Computed values

compound  symmetry  functional  density of states within about 0.4 eV of the Fermi level [states/eV per atom]
Pt2NiZn  P4/mmm  MS1  0.845